Calculated properties

| compound | space group | theory | gain of the lowest order found, collinear or not, over the try's own [meV per magnetic atom] | gain of a non-collinear order with the crystal held [meV per magnetic atom] | angle between the nearest spins that lie on no one line [°] | gain of a non-collinear order over the lowest collinear one [meV per magnetic atom] | gain of a non-coplanar order over the lowest flat or collinear one [meV per magnetic atom] | lead of the lowest order, collinear or not, over parallel spins [meV per magnetic atom] |
|---|---|---|---|---|---|---|---|---|
| hexagonal Fe3Li2Na3O15Zr4 | P-62m, #189 | r2SCAN | 14.7 | 23.7 | 120 | 13.7 | 0.0 | 345 |